Calculated properties

formula & symmetry & case & method & density of states within about 0.2 eV of the Fermi energy [states/eV per atom] & spin polarization around the Fermi energy [%] & maximum site-projected spin moment [Bohr magnetons] \\
\hline
Rh2Co3Ni & C2/m & [001] axis strained uniaxially by +2% & DFT-HSE06 & 0.315 & -18.55 & 2.305 \\